## Mg3SbAs in C2/c, No. 15
r2SCAN+rVV10 results
energy of formation: -0.6 eV per atom

## TlAgCdSe2 in P21/m, No. 11
r2SCAN+rVV10 results
energy of formation: -0.4 eV per atom

## MnCoRhGe in F-43m, No. 216
DFT-PBE results
energy of formation: -0.3 eV per atom

## Li2MnIn in F-43m, No. 216
DFT-r2SCAN results
energy of formation: -0.2 eV per atom

## Ba2TiReO6 in Cmcm, No. 63
r2SCAN+U results
energy of formation: -2.9 eV per atom

## Th2CTe2 in R-3m, No. 166
r2SCAN+rVV10 results
energy of formation: -0.8 eV per atom

## SeAtI in Cm, No. 8
r2SCAN+rVV10 results
energy of formation: 0.1 eV per atom

## hexagonal MnPtGa in P63/mmc
DFT-PBE results
energy of formation: -0.4 eV per atom

## Cs2NaMoF6 in Fm-3m, No. 225
r2SCAN+U results
energy of formation: -3.0 eV per atom

## Ce3Pt2Sn3 in Cmcm, No. 63
DFT-r2SCAN results
energy of formation: -1.0 eV per atom

## CsTlPbBr6 in F-43m
DFT-r2SCAN results
energy of formation: -1.0 eV per atom

## Li2NiRhB in Cm, No. 8
DFT-r2SCAN results
energy of formation: -0.3 eV per atom